{"compound": "interstitial H in amorphous In-Si oxide (In:Si = 14:1)", "method": "DFT-r2SCAN", "remark": "a learned potential made the glass; not checked against measurements; the RPA puts such levels lower in energy; some of its traps are shallow in r2SCAN, and may ionise in a larger cell", "standard deviation over sites of the transition level (+1/-1) [eV]": 0.22, "standard deviation over sites of the transition level (+1/-1, after any downhill hop at each charge) [eV]": 0.22}
{"compound": "single H substituting for one O in amorphous In–Nb oxide of composition In:Nb = 5:1", "method": "HSE06 (relaxed in HSE06)", "remark": "a learned potential made the glass; not checked against measurements; the RPA puts such levels lower in energy; single trapped electrons weren't searched, and may be lower in hybrids; some of its traps are shallow in r2SCAN, and may ionise in a larger cell", "standard deviation over sites of the transition level (+1/-1) [eV]": 0.26, "standard deviation over sites of the transition level (+1/-1, after any downhill hop at each charge) [eV]": 0.25}